Simulation summary

Cl2FRb [No. 8], Br incorporated on the F sublattice (Br_F), 1 in 9 / GGA-PBEsol / substitution energy: 1.61 eV
Sb2STe2 [R-3m], As substituting for Sb, 1 in 14 / r2SCAN+D3(BJ) / substitution energy: 0.45 eV